trigonal ZrSiC2 in P3m1, neutral C-site vacancy (VC) (next to 4 Zr), 32-atom cell by SCAN (remark: doubtful) → total spin moment per cell 2 Bohr magnetons
rhombohedral ordered Al1.5Ga0.5O3 in R-3, neutral Ga-site vacancy (VGa), 40-atom cell by r²SCAN+rVV10 → total spin moment per cell 3 Bohr magnetons, largest on-site spin moment 0.306 Bohr magnetons